Compound; Symmetry; experimental value; Functional; Result
MnVSb; P-62m; -; r2SCAN; "mass density 6.71 g cm⁻³; E_coh 3.54 eV/atom; N(EF) 0.54 per eV per atom"
Pb5Mg7Rb6; I4mm; -; r2SCAN; "mass density 4.07 g cm⁻³; E_coh 1.90 eV/atom; N(EF) 0.584 per eV per atom"
ZrCdZn; P63/mmc; -; PBEsol; "mass density 8.07 g cm⁻³; N(EF) 0.76 per eV per atom"
delafossite RhAgO2; R-3m; -; r2SCAN; "mass density 7.91 g cm⁻³; E_hull (compound itself excluded from the hull) -1 meV atom⁻¹; E_coh 4.22 eV/atom"
K2NiMo2O8; Cmce; -; r2SCAN+U; "mass density 3.46 g cm⁻³; E_hull (compound itself excluded from the hull) 4 meV atom⁻¹"
UThRb2O6; Fm-3m; -; r2SCAN; "mass density 7.13 g cm⁻³; E_hull (compound itself excluded from the hull) 59 meV atom⁻¹; E_coh 6.18 eV/atom"
MgLi7N3; R-3m; -; r2SCAN; "mass density 1.93 g cm⁻³; E_hull (compound itself excluded from the hull) 13 meV atom⁻¹; E_coh 2.99 eV/atom"
MnCaPF; P4/nmm; -; r2SCAN; "mass density 3.69 g cm⁻³; E_coh 4.62 eV/atom"
MgHfS2; P63/mmc; -; r2SCAN; "mass density 6.46 g cm⁻³; E_hull (compound itself excluded from the hull) 150 meV atom⁻¹; E_coh 5.03 eV/atom"
Al3BO6; Pmn21; -; r2SCAN+U; mass density 3.73 g cm⁻³
Th3Bi2O7Se2; P4/nmm; -; r2SCAN+rVV10; "mass density 9.20 g cm⁻³; E_hull (compound itself excluded from the hull) 22 meV atom⁻¹; E_coh 6.52 eV/atom"
NbO2F; Amm2; NbO2F (cubic, Pm-3m): density 4 g/cm³ (298 K); r2SCAN+rVV10; "mass density 3.89 g cm⁻³; E_hull (compound itself excluded from the hull) 108 meV atom⁻¹; E_coh 6.31 eV/atom"
Ga2Ni5Lu12; Imm2; -; r2SCAN; "mass density 10.07 g cm⁻³; E_hull (compound itself excluded from the hull) 48 meV atom⁻¹; E_coh 4.63 eV/atom; N(EF) 0.60 per eV per atom"
PtSc; P63/mmc; -; PBE; "mass density 9.81 g cm⁻³; E_coh 5.80 eV/atom; N(EF) 0.73 per eV per atom"
Ba2PtAuBi6; Fm-3m; -; r2SCAN+rVV10; "mass density 9.27 g cm⁻³; E_hull (compound itself excluded from the hull) 360 meV atom⁻¹; E_coh 3.21 eV/atom; N(EF) 0.74 per eV per atom"
BeZr3B5; P-62m; -; PBE; "mass density 5.80 g cm⁻³; E_coh 6.85 eV/atom; N(EF) 0.20 per eV per atom"